At the HSE06+D3(BJ) level, C₂₆H₁₂Cl₄GaS₁₄ [P2₁/m, No. 11] (remark: doubtful: the average over energy may be far from the value at the Fermi level itself, and can even change the other way) shows an average DOS within approximately ±0.4 eV of the Fermi level of 0.045 states/eV per atom.

At the r2SCAN level, Pt₃Cu₂Zn₃ [Immm, No. 71] shows an average volume per atom of 14 Å^3/atom.

According to PBEsol, Zn₄SSePo₂ [I-42m, No. 121] (ε_[110] = +1%, uniaxial) has a strain energy of 0.458 meV atom⁻¹ and a uniaxial stress (tension positive) of 0.651 GPa.

At the HSE12s level, GaCu2Ag [P4/mmm] (on the lattice of AuCu2Ag) shows a bulk modulus B of 78 GPa.

According to GW (G₀W₀@PBE), CsAu [Pm-3m, No. 221] has a calculated Eg (direct) of 2.509 eV.

According to SCAN+rVV10, PdCuAuIn [Pmmm, No. 47] (under 1.5 GPa) has an average DOS within approximately ±0.2 eV of the Fermi level of 0.363 states/eV per atom and a ⟨vF⟩ of 7.763 10⁵ m/s.

At the mBEEF level, Ni₅S [P-1, No. 2] (fixed Pd₅S cell) (remark: doubtful: the cells may differ in a second way, such as a distortion that only some of them made, so their differences needn't come from the stated change) shows an average DOS within approximately ±0.2 eV of the Fermi level of 0.672 states/eV per atom, a degree of spin polarisation around EF of -61.27 % and a largest on-site spin moment of 1.080 μB.

According to mBEEF, Mn₂HfTeO₈ [Cmmm, No. 65] (without spin polarization) has an average volume per atom of 11 Å^3/atom.

According to TM, Cu₂Cr₃TaS₈ [R-3m, No. 166] (parallel spin alignment) has an average DOS within approximately ±0.4 eV of the Fermi level of 0.241 states/eV per atom, a degree of spin polarisation around EF of 27.12 % and a largest on-site spin moment of 2.787 μB.

At the PBEsol level, Mn₂Fe₅Zn [I4/mmm, No. 139] (remark: doubtful) shows a lowest q = 0 optical phonon frequency ν_opt (minus sign if imaginary) of 161.5 cm-1.

At the LDA level, Ni5Cu3In4 [P3m1] shows an average DOS within approximately ±0.4 eV of the Fermi level of 0.571 states/eV per atom.

According to rSCAN, TaV3Pd4 [Pmm2] has an average DOS within approximately ±0.2 eV of the Fermi level of 0.819 states/eV per atom.

At the TPSS level, B2 CsBr shows an electron band mass of 0.32 m0.

According to r2SCAN+D3(BJ), Al₂NP [Pmma, No. 51] (remark: doubtful: the cells may differ in a second way, such as a distortion that only some of them made, so their differences needn't come from the stated change) has a volumetric mass density of 2.916 g/cm³ and a unit-cell parameter a of 4.928 Å.

According to PBEsol, Pt₂Cu₄Al [C2/m, No. 12] (fixed Co₂Cu₄Al cell) has an average nearest-neighbor distance of 2.411 Å and an average nearest-neighbor distance at the 12-coordinate Pt site of 2.560 Å.

According to r2SCAN+rVV10, InSbSSe₂ [P3m1, No. 156] has a calculated Eg (direct) of 0.669 eV.